{"formula": "a 2-atom Mn cluster on bare CoSi2(111), ending in a Si-Co-Si trilayer", "case": "lowest form found, unreacted with the surface", "xc": "r²SCAN+rVV10", "remark": "this method missed its lab check", "binding energy per atom against isolated adatoms (positive if bound) [eV]": -0.74, "energy to detach one atom as an isolated adatom [eV]": -1.47, "binding energy per atom against free atoms (positive if bound) [eV]": 3.82}
{"formula": "Mo2C (dimolybdenum carbide)", "sg": "Pbcn", "case": "Pd_{Mo}, rich limits set by the pure elements or spontaneous vacancies, ignoring other compounds", "xc": "optB86b-vdW on r²SCAN geometries", "remark": "not checked against measurements", "solution energy (Mo-rich, Pd from bulk Pd) [eV]": 1.53, "solution energy (C-rich, Pd from bulk Pd) [eV]": 1.25}
{"formula": "gaseous LaCp2(SH)", "case": "name: bis(cyclopentadienyl)(sulfanyl)lanthanum", "xc": "G0W0@ωB97X-D3(BJ)//ωB97X-D3(BJ)", "remark": "not checked against measurements", "binding energy of occupied level 13 (counted from the highest, with levels of like energy grouped) [eV]": 20.3, "binding energy of occupied level 14 (counted from the highest, with levels of like energy grouped) [eV]": 22.4, "binding energy of occupied level 15 (counted from the highest, with levels of like energy grouped) [eV]": 24.3, "binding energy of occupied level 16 (counted from the highest, with levels of like energy grouped) [eV]": 25.2, "binding energy of occupied level 17 (counted from the highest, with levels of like energy grouped) [eV]": 27.0, "binding energy of occupied level 18 (counted from the highest, with levels of like energy grouped) [eV]": 27.5}
{"formula": "(NH2 + H)/GaN(10-10) at full coverage (one NH2 atop each surface Ga, one H atop each surface N)", "case": "band of the Si-N stretch of NH bonded to Ga and Si (mixed with the skeletal bend at Si bonded to three C and N; one mode per cell) at the reacting site after the step N-H* + SiMe3(NMe2) → N-SiMe3* + HNMe2, 1.0 nm² cell", "xc": "r²SCAN+rVV10", "remark": "the product may have lower forms", "harmonic wavenumber [cm-1]": 898}
{"formula": "gaseous TaCl5(AsH3)", "case": "name: (arsine)pentachlorotantalum", "xc": "binary-encounter-Bethe (BEB) theory on G0W0 levels//ωB97X-D3(BJ)", "remark": "not checked against measurements", "peak total electron-impact ionization cross section [Å²]": 27.1, "electron energy at the peak of the ionization cross section [eV]": 66}
{"formula": "aqueous conversion of [RuO(C2O4)(H2O)3] (octahedral, triplet, ligand bound by 2 carboxyl O) to [Ru(C2O4)(OH)2(H2O)2] (octahedral, singlet, ligand bound by 2 carboxyl O)", "case": "balanced by liquid water; ligand, in any protonation state: oxalate", "xc": "ωB97M-V/SMD//B3LYP-D4 with no outer waters", "remark": "not checked against measurements", "standard Gibbs energy change at 25 °C [kJ/mol]": 20.9}
{"formula": "zinc-blende GeSi", "sg": "F-43m", "case": "interstitial P, ordered model, charge -1, no free-carrier scattering, 1e20 defects/cm³", "xc": "r²SCAN + T-matrix and Boltzmann transport", "remark": "this method missed its lab check on dopants that give free carriers; the real, disordered material conducts heat much less well", "mean phonon-defect scattering rate from the force-constant change alone (0.5 THz) [ns⁻¹]": 0.21, "mean phonon-defect scattering rate from the force-constant change alone (1 THz) [ns⁻¹]": 11, "mean phonon-defect scattering rate from the force-constant change alone (1.5 THz) [ns⁻¹]": 140, "mean phonon-defect scattering rate from the force-constant change alone (2 THz) [ns⁻¹]": 28, "mean phonon-defect scattering rate from the force-constant change alone (3 THz) [ns⁻¹]": 92, "mean phonon-defect scattering rate from the force-constant change alone (4 THz) [ns⁻¹]": 78}
{"formula": "HfZrO4", "sg": "Pc", "case": "La on Zr's site next to N on O's site, polar orthorhombic phase, Hf and Zr in alternate (001) planes, charge 0, at a 3-fold site of O, C1 symmetry, local vibrational mode: the only one, mainly a stretch of O-N", "xc": "r²SCAN", "remark": "its lab check passed, but had no case like this; may lie within the host's longitudinal optical band", "harmonic wavenumber [cm-1]": 799}
{"formula": "the reaction CH3CH2OH* → CH3CH2O* + H* on Rh(111) precovered with 3.0 CH2CHCH2 per nm²", "case": "1.01 nm² cell", "xc": "RPBE//rev-vdW-DF2", "reverse activation barrier from the separately adsorbed products [eV]": 0.70}
{"formula": "GaP (gallium phosphide)", "case": "O_{P}-O_{P}, charge +2, atom: Ga with 2 O at 1.98 Å and 2 P at 2.43 Å, 2.0 Å from the defect", "xc": "r²SCAN", "Bader charge of Ga (ground state) [e]": 1.23, "change in the Bader charge of Ga (from the perfect crystal) [e]": 0.43}
{"formula": "chlorine-terminated silicon (100) in the 2×1 reconstruction (one Cl at each end of every dimer)", "case": "one impact of a neutral 5 eV F atom, incident along the normal, on a line that passes 1.91 Å from Si 1.2 Å below the top and 0.14 Å from Si 2.5 Å below the top, slab at 0 K", "xc": "RPBE on r²SCAN geometries", "remark": "not checked against measurements; one trajectory, not a mean", "lasting energy change (of the relaxed slab holding the F and whatever left it, at rest, over the untouched slab and the free projectile) [eV]": -1.87}
{"formula": "bare NiSi(010), in the setting Pnma, whose b is the shortest axis", "case": "F atom (bonded to Ta; F-Ta 1.84 Å) of intact adsorbed TaF5, coverage 0.89 per nm²", "xc": "RPBE ΔSCF on r²SCAN+rVV10 geometries", "remark": "its lab check passed, but had no case like this; the thin slab distorts; the surface is metastable, as it has a lower form; partly dissociated, with a bond stretched by over 18%; at best metastable, as a reacted form is lower", "core-level F 1s binding energy (from the Fermi level, calibrated to one measured line) [eV]": 685.62}
{"formula": "reaction Si2H6* → 2 SiH3* on Si-terminated tetragonal MoSi2(112) precovered with 3.6 (Cp) per nm²", "case": "1.65 nm² cell", "xc": "RPBE//rev-vdW-DF2", "remark": "the barrier may be too high, as the path starts above the reactants' lowest state; the layer rearranges into a higher form than its reference, and a lower one may exist; the search may have missed a lower arrangement of the layer; the reactant is unbound in this method, so this means little", "activation barrier from the adsorbed reactant [eV]": 2.52}
{"formula": "InGaZnO4 in a low-density amorphous state at 5.24 g/cm³", "case": "O atom (neighbours Ga at 1.88 Å (which has 4 O), In at 2.10 Å (6 O), Zn at 2.22 Å (5 O), In at 2.36 Å (5 O); 2.82 Å from the defect) at an O vacancy (charge +2; the missing O was bonded to 1 In, 1 Ga and 2 Zn; nearest metals In at 2.3 Å, Zn at 2.4 Å, Zn at 2.5 Å, Ga at 2.8 Å and Zn at 3.4 Å), 1 eV broadening, energy scale calibrated to ZnO's measured peak", "xc": "r²SCAN with half a core hole", "remark": "such values missed their lab check; a learned potential made the glass", "onset of the O K-edge absorption (where the cross-section reaches 0.25 Mb) [eV]": 531.11, "centroid of the O K-edge absorption (over 528 to 548 eV) [eV]": 538.79, "peak energy of the O K-edge absorption (1st of 4 peaks) [eV]": 534.0, "peak energy of the O K-edge absorption (2nd of 4 peaks) [eV]": 538.4, "peak energy of the O K-edge absorption (3rd of 4 peaks) [eV]": 540.4, "peak energy of the O K-edge absorption (4th of 4 peaks) [eV]": 545.4}
{"formula": "interstitial O atom in the vicinity of the a-HfO2/a-Al2O3 interface", "case": "1.7 Å into the amorphous Al2O3 from interface 1, bonded to 2 Al + 1 Hf at charge +2, bonded to 3 Al at charge -2", "xc": "TASK", "remark": "one site in one model; a metastable level in HSE06; the glass itself may hold the carrier; includes a wider rearrangement of the stack; its depth differs with its charge; the same calculation in HSE06 missed its lab check", "transition level above valence band of amorphous HfO2 (-1/-2) [eV]": 0.84}
{"formula": "HfO2 on Si(001)", "case": "Si atom (bonded to 4 Si at 2.34 to 2.62 Å; 0.6 Å from the defect's centre; 4.2 Å into the Si from the interface) at a Si vacancy (charge 0; 4.6 Å into the Si from the interface) in a stack", "xc": "HSE06", "remark": "one small model of the interface; atoms move off their sites; the defect has rebonded away from its first site", "intrinsic-atomic-orbital (IAO) charge of Si (ground state) [e]": 0.02}
{"formula": "V2N (divanadium nitride)", "sg": "P-31m", "case": "Hf_{V}, rich limits set by the pure elements or spontaneous vacancies, ignoring other compounds", "xc": "optB86b-vdW on r²SCAN geometries", "remark": "not checked against measurements", "solution energy (V-rich, Hf from bulk Hf) [eV]": 0.35, "solution energy (N-rich, Hf from bulk Hf) [eV]": -1.29}
{"formula": "hydrogen transfer to the surface (Si2H6* → SiH3SiH2* + H*) on Si-terminated NbSi2(10-12) with an initial Si adatom density of 13.7 nm⁻²", "case": "1.53 nm² cell", "xc": "RPBE//rev-vdW-DF2", "remark": "not checked against measurements; the layer has a lower arrangement that the search missed", "reaction energy (each species adsorbed separately) [eV]": -0.94}
{"formula": "In-Ga-Zn oxide (amorphous, 1:2:1 metal atomic ratio)", "case": "Zn atom (bonded to 4 O; 2.87 Å from the defect) at interstitial H (charge +1; as a hydroxyl; nearest metals In at 2.6 Å, Zn at 2.7 Å, In at 2.8 Å, Zn at 2.9 Å and In at 3.0 Å)", "xc": "LAK on r²SCAN geometries", "remark": "such values missed their lab check; a learned potential made the glass; the sign means little, as η is near 1", "quadrupole coupling C_Q of ⁶⁷Zn [MHz]": 15.1}
{"formula": "monoclinic ZrO2", "sg": "P21/c", "case": "Si on Zr's site next to a vacancy of O, charge +1, spin 1/2, on the O site with 3 Zr at a mean 2.09 Å, about C1 symmetry, nucleus: Si with 4 O at 1.66 to 1.70 Å, part of the defect, 3.36 Å from the atom with the most spin", "xc": "DD-PBE0 on HSE06 geometries", "remark": "this charge is never the stable one", "net spin on the atom (in its Voronoi cell) [electrons]": 0.011}
{"formula": "CH3O on Mo(110) with 3.6 preadsorbed PF3 per nm²", "case": "1.12 nm² cell", "xc": "rev-vdW-DF2", "shortest bond from adsorbate O to surface Mo [Å]": 2.13, "C-H bond length within the adsorbate [Å]": 1.10, "C-O bond length within the adsorbate [Å]": 1.46}
{"formula": "a single Ru adatom at a B step (with a triangular microfacet), with Ta in every third site of its edge, of Ru(0001)", "xc": "RPBE", "remark": "the same calculation in r2SCAN+rVV10 missed its lab check on metal adatoms; the added element's arrangement is assumed", "adsorption energy at the step's foot, from the free atom (negative if bound) [eV]": -5.341}
{"formula": "gas-phase protolysis Hf(N(CH3)2)3Cp + HCOOH → Hf(N(CH3)2)3(HCOO) + CpH", "xc": "ωB97M-V//ωB97X-D3(BJ)", "Eckart tunneling factor at the highest transition state (100 °C)": 3.2, "Eckart tunneling factor at the highest transition state (200 °C)": 2, "Eckart tunneling factor at the highest transition state (300 °C)": 1.6, "Eckart tunneling factor at the highest transition state (400 °C)": 1.4}
{"formula": "wurtzite GaN with Fe on 4.17% of the cation sites", "case": "stress-free, one quasi-random Ga46Fe2N48 cell, single domain", "xc": "LDA", "remark": "not checked against measurements", "piezoelectric constant e33 [C/m²]": 0.80, "piezoelectric constant e31 [C/m²]": -0.46, "piezoelectric constant e15 [C/m²]": -0.30, "piezoelectric constant e31,f of a clamped film [C/m²]": -0.67}
{"formula": "beta-Ga2O3", "sg": "C2/m", "case": "Hf on Ga's site next to a vacancy of Ga, charge 0, spin 1, on the Ga site with 4 O at a mean 1.84 Å and the Ga site with 4 O at a mean 1.84 Å, about C2h symmetry, nucleus: Ga with 4 O at 1.82 to 1.86 Å, 4.28 Å from the atom with the most spin, mean of 2 alike", "xc": "DD-PBE0 on HSE06 geometries", "remark": "the isotropic part lacks core polarization", "isotropic ⁶⁹Ga hyperfine coupling a [MHz]": -2.03, "axial ⁶⁹Ga hyperfine coupling b (A∥ = a + 2b) [MHz]": 0.12}
{"formula": "wurtzite GaN with 2.08% of the anions replaced by P", "case": "stress-free, Ga48PN47 cell, single domain", "xc": "r²SCAN", "remark": "the same calculation in r2SCAN+rVV10 missed its lab check", "piezoelectric constant d33 [pm/V]": 2.3, "piezoelectric constant d31 [pm/V]": -1.2, "piezoelectric constant d15 [pm/V]": -2.8, "piezoelectric constant d33,f of a clamped film (along c) [pm/V]": 1.76}
{"formula": "YAG (Y3Al5O12)", "sg": "Ia-3d", "case": "Nb on Al's site, on the 16a site with 6 O neighbours at a mean 1.92 Å", "xc": "DD-RSH-CAM", "remark": "the carriers may be the host's own; a charge may not be stable", "lowest stable charge [e]": -2}
{"formula": "amorphous ZrF4", "case": "ligand transfer F* + AlCl(CH3)2 → Cl* + AlF(CH3)2, which hands Cl to a top Zr atom (originally bonded to 6 F), 1.39 nm² cell", "xc": "r²SCAN+rVV10", "remark": "not checked against measurements; one site of one small amorphous model", "adsorption energy before reaction (negative if bound) [eV]": -1.64, "reaction energy (from the separated reactants to the separated products) [eV]": 0.04, "reaction energy (from the separated reactants to the adsorbed products, before desorption) [eV]": -1.57, "desorption energy of the gaseous product [eV]": 1.61}
{"formula": "gas-phase dissociation Mo(CO)5(py)⁻ → Mo(CO)4(py)⁻ + CO", "case": "py: pyridine", "xc": "ωB97M-V//ωB97X-D3(BJ)", "remark": "not checked against measurements", "dissociation energy at 0 K [eV]": 1.18}
{"formula": "an O vacancy near the interface of SiO2 on the polar faces of GaN", "case": "6.1 Å into the amorphous SiO2 from interface 1, the Ga face, (0001), of GaN against SiO2, total charge 0, reaction: Si-Si + HF → Si-F + H-Si", "xc": "r²SCAN", "remark": "one path at one site in one model; may include a change elsewhere in the stack; not checked against measurements", "forward barrier [eV]": 1.09, "reverse barrier [eV]": 4.00, "reaction energy (final less initial state) [eV]": -2.91}
{"formula": "reaction Al(CH3CH(CH2)CH3)(acac)* → Al(acac)* + CH3CH(CH2)CH3* on Al/Cu-terminated η2-CuAl(001) (axes b < c < a)", "case": "acac: acetylacetonate", "xc": "r²SCAN+rVV10//rev-vdW-DF2", "remark": "the same calculation in rev-vdW-DF2 missed its lab check; the barrier may be too low, as DFT didn't follow the whole path; a much lower path may exist", "activation barrier from the adsorbed reactant [eV]": 1.88}
{"formula": "gaseous WF5(NiPr2)", "case": "name: (diisopropylamido)pentafluorotungsten", "xc": "PBE0-D3(BJ)//ωB97X-D3(BJ)", "remark": "not checked against measurements", "vertical ionization energy [eV]": 9.59, "vertical electron affinity [eV]": 2.07, "adiabatic electron affinity [eV]": 2.46, "anion vertical detachment energy [eV]": 2.89}